r2SCAN run on Cs2Ge2O3 (I213) finished: density = 4.77 g/cm³, E_hull (compound itself excluded from the hull) = 62 meV per atom, E_coh per atom = 4.08 eV atom⁻¹
r2SCAN run on lead(II) sulfide (PbS) (P63/mmc) finished: formation enthalpy = -0.60 eV atom⁻¹; vs experimental value: PbS (Fm-3m): formation enthalpy -100 kJ/mol (298 K)